Simulation summary

compound; space group; case; functional; remark; result
4H-SiC; -; B_Si–C_i, 4H polytype, charge -1, Cs symmetry, atom: the defect's C, with 1 B and 2 C as neighbours; r2SCAN; -; "Einstein wavenumber ν̃_E in the stiffest direction with the remaining atoms held fixed 1003 cm⁻¹; middle principal Einstein frequency of the atom with the rest of the lattice held fixed 655 cm⁻¹; Einstein-oscillator wavenumber ν̃_E for one atom vibrating along its axis of smallest force constant in an otherwise rigid lattice 572 cm⁻¹"
alpha-quartz SiO2; P3221; P on O's site, charge 0, C1 symmetry, atom: the defect's P, with 2 Si as neighbours; HSE06 at r2SCAN's lattice; -; Einstein wavenumber ν̃_E in the stiffest direction with the remaining atoms held fixed 449 cm⁻¹
c-Si; -; Sn_Si–N_i, charge 0, Cs symmetry, atom: the defect's N, with 3 Si as neighbours; r2SCAN; -; "Einstein wavenumber ν̃_E in the stiffest direction with the remaining atoms held fixed 818 cm⁻¹; middle principal Einstein frequency of the atom with the rest of the lattice held fixed 689 cm⁻¹; Einstein-oscillator wavenumber ν̃_E for one atom vibrating along its axis of smallest force constant in an otherwise rigid lattice 272 cm⁻¹"
MgO; Fm-3m; B on Mg's site next to a vacancy of O, charge +3, Cs symmetry, atom: the defect's B, with 3 O and 3 Mg as neighbours; r2SCAN; -; "Einstein wavenumber ν̃_E in the stiffest direction with the remaining atoms held fixed 1034 cm⁻¹; middle principal Einstein frequency of the atom with the rest of the lattice held fixed 998 cm⁻¹; Einstein-oscillator wavenumber ν̃_E for one atom vibrating along its axis of smallest force constant in an otherwise rigid lattice 655 cm⁻¹"
β-Ga2O3; C2/m, monoclinic; H_i–O_i, charge +1, at a 3-fold site of O, C1 symmetry, atom: the defect's O, with 1 O, 1 H and 1 Ga as neighbours; r2SCAN; -; "Einstein wavenumber ν̃_E in the stiffest direction with the remaining atoms held fixed 804 cm⁻¹; middle principal Einstein frequency of the atom with the rest of the lattice held fixed 526 cm⁻¹; Einstein-oscillator wavenumber ν̃_E for one atom vibrating along its axis of smallest force constant in an otherwise rigid lattice 215 cm⁻¹"
zinc-blende SiGe; F-43m; interstitial H, an ordered alloy, charge +1, C3v symmetry, atom: the defect's H, with 1 Si and 1 Ge as neighbours; r2SCAN; -; "Einstein wavenumber ν̃_E in the stiffest direction with the remaining atoms held fixed 2049 cm⁻¹; middle principal Einstein frequency of the atom with the rest of the lattice held fixed 321 cm⁻¹; Einstein-oscillator wavenumber ν̃_E for one atom vibrating along its axis of smallest force constant in an otherwise rigid lattice 317 cm⁻¹"
monoclinic HfO2; P21/c, monoclinic; C_O–C_O, charge +2, at a 3-fold site of O, C1 symmetry, atom: one of the defect's two C, with 1 C and 3 Hf as neighbours; r2SCAN; -; "Einstein wavenumber ν̃_E in the stiffest direction with the remaining atoms held fixed 1368 cm⁻¹; middle principal Einstein frequency of the atom with the rest of the lattice held fixed 487 cm⁻¹; Einstein-oscillator wavenumber ν̃_E for one atom vibrating along its axis of smallest force constant in an otherwise rigid lattice 350 cm⁻¹"
Si2N2O; Cmc21, orthorhombic; F_O–N_O, charge 0, Cs symmetry, atom: the defect's N, with 2 Si as neighbours; r2SCAN; -; "Einstein wavenumber ν̃_E in the stiffest direction with the remaining atoms held fixed 1190 cm⁻¹; middle principal Einstein frequency of the atom with the rest of the lattice held fixed 469 cm⁻¹; Einstein-oscillator wavenumber ν̃_E for one atom vibrating along its axis of smallest force constant in an otherwise rigid lattice 306 cm⁻¹"
beta-Si3N4; -; Si_N center, charge +1, C3 symmetry, atom: the defect's Si, with 1 N and 3 Si as neighbours; PBEsol at r2SCAN's lattice; -; Einstein wavenumber ν̃_E in the stiffest direction with the remaining atoms held fixed 539 cm⁻¹
c-BN; -; C_B–C_B, charge +1, Cs symmetry, atom: the defect's C with the longer distance to its nearest N, with 3 N as neighbours; HSE06 at r2SCAN's lattice; -; Einstein wavenumber ν̃_E in the stiffest direction with the remaining atoms held fixed 1038 cm⁻¹
bixbyite In2O3; Ia-3; N on O's site next to Si on In's site, charge 0, C1 symmetry, atom: the defect's N, with 1 Si, 3 In and 1 O as neighbours; r2SCAN; the structure may be metastable in r2SCAN; "Einstein wavenumber ν̃_E in the stiffest direction with the remaining atoms held fixed 794 cm⁻¹; middle principal Einstein frequency of the atom with the rest of the lattice held fixed 497 cm⁻¹; Einstein-oscillator wavenumber ν̃_E for one atom vibrating along its axis of smallest force constant in an otherwise rigid lattice 494 cm⁻¹"
wurtzite GaN; -; F_i–H_i, charge 0, Cs symmetry, atom: the defect's F, with 1 H, 3 Ga and 5 N as neighbours; r2SCAN; -; "Einstein wavenumber ν̃_E in the stiffest direction with the remaining atoms held fixed 463 cm⁻¹; middle principal Einstein frequency of the atom with the rest of the lattice held fixed 390 cm⁻¹; Einstein-oscillator wavenumber ν̃_E for one atom vibrating along its axis of smallest force constant in an otherwise rigid lattice 372 cm⁻¹"
α-Al2O3; R-3c, rhombohedral; C_Al–C_O, charge -3, C1 symmetry, atom: the other of the defect's two C, with 1 C and 1 Al as neighbours; r2SCAN; -; "Einstein wavenumber ν̃_E in the stiffest direction with the remaining atoms held fixed 1375 cm⁻¹; middle principal Einstein frequency of the atom with the rest of the lattice held fixed 575 cm⁻¹; Einstein-oscillator wavenumber ν̃_E for one atom vibrating along its axis of smallest force constant in an otherwise rigid lattice 483 cm⁻¹"
cuprite Cu2O; -; H_i–H_i, charge 0, C1 symmetry, atom: the defect's H nearest to Cu, with 2 Cu as neighbours; r2SCAN; "the structure may be metastable in r2SCAN; the defect has a further local mode, which wasn't calculated"; "Einstein wavenumber ν̃_E in the stiffest direction with the remaining atoms held fixed 1490 cm⁻¹; middle principal Einstein frequency of the atom with the rest of the lattice held fixed 1242 cm⁻¹; Einstein-oscillator wavenumber ν̃_E for one atom vibrating along its axis of smallest force constant in an otherwise rigid lattice 783 cm⁻¹"
2H-WS2; P63/mmc; C on S's site next to interstitial H, 2H polytype, at the measured lattice, charge -1, C3v symmetry, atom: the defect's H, with 1 C as neighbours; r2SCAN; -; "Einstein wavenumber ν̃_E in the stiffest direction with the remaining atoms held fixed 2982 cm⁻¹; middle principal Einstein frequency of the atom with the rest of the lattice held fixed 848 cm⁻¹; Einstein-oscillator wavenumber ν̃_E for one atom vibrating along its axis of smallest force constant in an otherwise rigid lattice 842 cm⁻¹"
monoclinic ZrO2; P21/c, monoclinic; C_O center, charge -2, at a 4-fold site of O, C1 symmetry, atom: the defect's C, with 4 Zr as neighbours; r2SCAN; -; "Einstein wavenumber ν̃_E in the stiffest direction with the remaining atoms held fixed 762 cm⁻¹; middle principal Einstein frequency of the atom with the rest of the lattice held fixed 662 cm⁻¹; Einstein-oscillator wavenumber ν̃_E for one atom vibrating along its axis of smallest force constant in an otherwise rigid lattice 617 cm⁻¹"